ωB97M-V without VV10//ωB97X-D3(BJ) predicts that gaseous Si(OMe)3(acac) (name: (acetylacetonato)trimethoxysilane) has a dipole moment of 4.74 D.
HSE06 predicts that Al_Ga near the a-Al₂O₃/a-InGaZnO₄ interface (1.1 Å into the amorphous InGaZnO4 from interface 1, at a site bonded to 4 O, Fermi level at the VBM of amorphous InGaZnO4, against fcc Al and α-Ga) (remark: one site in one model; a hybrid's energy for a metal is a doubtful reference; not checked against measurements) has an E_form(q = +1) of -3.77 eV and an E_form(q = 0) of -2.80 eV.
harmonic transition-state theory on rev-vdW-DF2 gives *CH₃CCH → *CH₂CCH + *H on Ni₂Al₃(101̄1) (Al-terminated) (remark: this method missed its lab check on barriers) a log10 k_fwd (s⁻¹) at 200 °C of 2.1, a log10 k_fwd (s⁻¹) at 300 °C of 4.0, a log10 k_fwd (s⁻¹) at 400 °C of 5.3, a log10(k_rev/s⁻¹) at 300 °C, per site at unit coverages of 2.4 and a log10 γ at 300 °C, γ = reaction probability per gas-surface collision of 0.0.
RPBE on r²SCAN geometries gives Pt impurity in ditantalum carbide [P3̄m1] (chemical potentials bounded by the elemental phases or spontaneous vacancy formation, competing compounds not considered) (remark: not checked against measurements; this route is in doubt) an equilibrium interstitial diffusion activation energy Q in the Ta-rich limit, measured from its lowest-energy site of 6.33 eV and an equilibrium interstitial diffusion activation energy Q in the C-rich limit, measured from its lowest-energy site of 7.32 eV.
HSE06 predicts that a Co substitutional on Y (Co_Y) in cubic yttrium sesquioxide [Ia3̄] (charge +2, spin 3, on the Y site with 6 O at a mean 2.28 Å, about C1 symmetry, nucleus: Co with 4 O at 1.83 to 1.85 Å, part of the defect and with the most spin) (remark: a lower, rearranged state exists) has an integrated spin magnetization in the atom's Voronoi volume of 3.306 electrons, a l = 0 projected spin population in the atom's PAW sphere of -0.014 electrons, a p-orbital spin population in the atom's PAW sphere of 0.060 electrons and an integrated d spin density inside the atomic PAW sphere of 3.228 electrons.
transition-state theory on RPBE//r²SCAN+rVV10 predicts that the reaction GeCl4(g) + H* → GeCl3* + HCl(g) (exchange with a surface group; the two bonds swap partners) at a surface Ge atom on H-covered Ge(110) (1.36 nm² cell) (remark: not checked against measurements) has a common logarithm of the barrier-crossing frequency per free site, in s⁻¹, from the gas at 1 Torr and 300 °C of -20.2, a common logarithm of the barrier-crossing frequency per free site, in s⁻¹, from the gas at 1 Torr and 400 °C of -16.7 and a common logarithm of the barrier-crossing frequency per free site, in s⁻¹, from the gas at 1 Torr and 500 °C of -14.1.
DD-PBE0 on HSE06 geometries predicts that the N–N complex (N_C–N_C) in cubic diamond (carbon) (charge +1, spin 1/2, about D3d symmetry, nucleus: C with 4 C at 1.53 to 1.55 Å, 2.51 Å from the atom with the most spin, mean of 12 alike) has an isotropic ¹³C hyperfine coupling constant of 4.28 MHz, a ¹³C anisotropic hyperfine parameter b (A∥ = a + 2b) of 0.87 MHz and an integrated spin magnetization in the atom's Voronoi volume of 0.004 electrons.
harmonic transition-state theory on optB88-vdW//rev-vdW-DF2 gives the reaction Rh(EtCp)(chd)* → Rh(cyclo[C(CHCH3)CHCHCHCH])(chd)* + H* on Rh(111) precovered with 7.6 O per nm² (1.57 nm² cell, chd: 1,3-cyclohexadiene) (remark: the same calculation in rev-vdW-DF2 missed its lab check on clean surfaces' barriers; the layer rearranges into a lower form than its reference; includes a transfer of charge that depends on the cell, and is probably overstated; the layer has a lower arrangement that the search missed; the barrier may be too high, as the path starts above the reactants' lowest state; counts from the reactant's rearranged layer; the top may be too high, as its layer is in a higher form than the reactant's; the search may have missed a lower arrangement of the layer; may be too fast, as any rise to the separated fragments isn't counted) a log10 k_fwd (s⁻¹) at 200 °C of 3.2, a log10 k_fwd (s⁻¹) at 300 °C of 4.8 and a log10 k_fwd (s⁻¹) at 400 °C of 5.9.
transition-state theory on HSE06-D3(BJ)//r²SCAN+rVV10 with a CCSD(T) cluster correction gives the reaction O-H* + O-Ga(OH)2* → (O)2Ga(OH)* + H2O (condensation; following O-H* + GaMe3 → O-GaMe2* + CH4 and then O-GaMe2* + H2O → O-GaMe(OH)* + CH4 and then O-GaMe(OH)* + H2O → O-Ga(OH)2* + CH4; the grafted Ga is bonded to one O and one OH of the surface) on OH-functionalized amorphous SiO₂ (4.1 groups/nm²) (periodic cell with a 1.45 nm² cross section) (remark: not checked against measurements; one patch of a glass that a learned potential made; the products lie above the transition state) a log10 of the first-order rate constant for barrier crossing in 1/s at 100 °C of 6.6, a log10 of the first-order rate constant for barrier crossing in 1/s at 200 °C of 7.8, a log10 of the first-order rate constant for barrier crossing in 1/s at 300 °C of 8.6 and a log10 of the first-order rate constant for barrier crossing in 1/s at 400 °C of 9.2.
HSE06 gives a Nb substitutional on Si (Nb_Si) in β-trisilicon tetranitride [P6₃/m] (charge -1, spin 1, about Cs symmetry, nucleus: Si with 4 N at 1.67 to 1.76 Å, 3.02 Å from the atom with the most spin, mean of 2 alike) (remark: the isotropic part lacks core polarization) a weakest principal silicon-29 hyperfine coupling of -9.44 MHz, an intermediate-magnitude principal value of the ²⁹Si hyperfine tensor of -10.7 MHz and a ²⁹Si A-tensor eigenvalue of greatest magnitude of -11.1 MHz.
ωB97M-V/SMD//B3LYP-D4 with 12 explicit outer waters predicts that the formation of [Rh(NH₃)(H₂O)₅]³⁺ from [Rh(H₂O)₆]³⁺ and NH₃ in water with loss of H₂O (remark: this method missed its lab check; the method's mean absolute error on like measurements is 2.5 log units) has a log stability constant (log₁₀ K) at 25 °C of 12.0 and a standard reaction Gibbs energy at 25 °C of -68.5 kJ/mol.
a mean-field microkinetic model on RPBE//rev-vdW-DF2 (worse than guessing on published processes) predicts that thermal ALD of Mo on Mo(111) from MoO2I2, then O2 (doses: 10 Pa for 2 s then 100 Pa for 10 s, with 5 s purges) (remark: this model missed its lab check; a real surface may go on oxidising; saturation is unsure, as dense layers rebuild the surface; no growth of Mo, with solid Mo4O11 favoured; that may be false, as this functional puts deposition too far uphill) has a net growth per cycle (GPC) of Mo at 100 °C of 0.00 atoms/nm², a net growth per cycle (GPC) of Mo at 200 °C of 0.00 atoms/nm² and a net growth per cycle (GPC) of Mo at 300 °C of -0.0096 atoms/nm².
LAK on r²SCAN geometries gives W-doped InGaZnO₄ (R3m, 4% of Zn sites, 4.9×10²⁰ cm⁻³) (Ga and Zn in separate layers, periodic neutral dopants, undoped r2SCAN lattice, site symmetry 3m, no SOC) (remark: not checked against measurements) a height of the Fermi level above the conduction band bottom for rigid-band doping of the pure crystal to the same free-electron density of 1.107 eV and a Fermi-level DOS of the undoped crystal in the rigid-band approximation (RBA) at the same electron density n of 1.7e+21 per eV per cm³.
r²SCAN+rVV10 predicts that an O atom (in C2H6InO; bonded to C and In; accepting an H bond from O) of the adsorbed product of the step O-InMe2* + H2O2 → O-InMe(OMe)* + H2O (earlier: InMe3 binds at O-H and loses Me as CH4) on hydroxylated (111) surface of bixbyite-type In₂O₃ with a bridging OH coverage of 3.4 nm⁻² (θ = 0.56 nm⁻²) (remark: the product may have lower forms) has a d(O–C) of 1.42 Å, a d(O–In) of 2.07 Å, a d(H···A) of the H-bond accepted from O of 1.63 Å and a z − z(top heavy atom of the adsorbate-free surface) of 1.8 Å.
PBE0-D3(BJ)//ωB97X-D3(BJ) predicts that the product complex of the gas-phase ligand exchange Co(Me-amd)2 + Zn(C2H5)2 → Co(Me-amd)(C2H5) + Zn(Me-amd)(C2H5) (quartet; Me-amd: N,N'-dimethylacetamidinate) (remark: not checked against measurements) has a relative enthalpy ΔH at 298 K (isolated reactants taken as zero) of -79.2 kJ/mol.
r²SCAN+rVV10 predicts that wurtzite ZnO with Ca on 8.33% of the cation sites ((0001) film at -2% biaxial strain, one quasi-random Zn44Ca4O48 cell, uniform polarization reversal through the layered hexagonal structure) (remark: not checked against measurements) has a ferroelectric switching barrier of 318.6 meV per formula unit, an energy of the polarization-reversed state with respect to the starting state, for a fixed dopant arrangement of 0.2 meV per formula unit and a half of the polarisation reversal 2P_s along the c-axis of 90.2 μC cm⁻².